First-principles data

Measurements on TiAl3 (DO22, I4/mmm) find a formation enthalpy of -146.4 kJ/mol (298 K). We ran rev-vdW-DF2 on L12 titanium trialuminide (No. 221) and found that its formation enthalpy is -0.38 eV/atom. When VPdPt4 (No. 12) is calculated with MACE-MPA-0 (machine-learned potential), the formation enthalpy is -0.31 eV/atom. We ran DFT-PBEsol on BaTaO3 (No. 221) and found that its formation enthalpy is -2.99 eV/atom. When ordered TaMo1.5W1.5 (No. 47) (SL with (m, n) = (1, 1)) is calculated with AM05 (remark: doubtful: it includes the strain energy of another functional's geometry), the formation enthalpy is -0.09 eV/atom. When Mn6O (No. 162) is calculated with DFT-PBEsol, the formation enthalpy is -0.25 eV/atom. We ran DFT-r2SCAN on HfVRuNi (No. 99) and found that its formation enthalpy is -0.35 eV/atom. We ran SevenNet-l3i5 (machine-learned potential) on magnesium zirconate (No. 161) and found that its formation enthalpy is -3.05 eV/atom. We ran OFR2 on MgCoNiIn (No. 216) (remark: doubtful) and found that its formation enthalpy is -0.06 eV/atom. We ran MACE-MPA-0 (machine-learned potential) on NpAlGa (P6/mmm) (1 + 1 superlattice) and found that its formation enthalpy is -0.17 eV/atom. We ran DFT-HSE06 on RuC2 (Pmmn) (remark: doubtful: it includes the strain energy of another functional's geometry) and found that its formation enthalpy is 0.53 eV/atom. When Y2Co4SiGe (No. 12) (SL with (m, n) = (2, 2)) is calculated with DFT-r2SCAN (remark: doubtful), the formation enthalpy is -0.47 eV/atom. We ran DFT-r2SCAN on YRhIn2 (No. 63) and found that its formation enthalpy is -0.73 eV/atom. Experimentally, WS2 (hexagonal, P63/mmc) has a formation enthalpy of -259.4 kJ/mol (298 K). We ran RPA@r²SCAN on tungsten disulfide (No. 166) and found that its formation enthalpy is -0.66 eV/atom. When Hf4GaGe (No. 127) (SL with (m, n) = (2, 2)) is calculated with DFT-r2SCAN, the formation enthalpy is -0.60 eV/atom. When ordered Ag2In0.5Ga0.5 (No. 12) (SL with (m, n) = (2, 2)) is calculated with DFT-r2SCAN, the formation enthalpy is -0.01 eV/atom. When VZnAl2 (No. 119) is calculated with DFT-PBEsol, the formation enthalpy is -0.18 eV/atom.